Simulation summary

Task: estimate the PW91 result for HfTiSi$_4$ (No. 38).
Answer: density of states within about 0.2 eV of the Fermi level 0.239 states/eV per atom

Task: estimate the PET-OMAD-S (machine-learned potential) result for Pb4C3Ge (P-4m2).
Answer: volume 21.2 Å³/atom